Calculated properties

crystal; space group; case; functional; remark; formation energy E_f [eV]
BiSbTe2; P3m1; neutral Bi vacancy (site 1 of 3), 36-atom cell, from the pure elements; PBE+D3; doubtful: it includes the strain energy of another functional's geometry; 1.67
antimony telluride; Pnma; neutral Sb self-interstitial, supercell size: 40 atoms, chemical potential limit: Sb-rich; r²SCAN+rVV10; doubtful: it includes the strain energy of another functional's geometry; 2.08
WGeSi; I4mm; neutral Ge-on-W antisite, 27-atom cell, from the pure elements; DFT-PBEsol; -; 3.97
ordered Si0.5Ge0.25Sn0.25; R3m; neutral Sn self-interstitial, 52-site supercell, all Δμ = 0 relative to the elemental phases; DFT (LDA); doubtful: it includes the strain energy of another functional's geometry; 2.24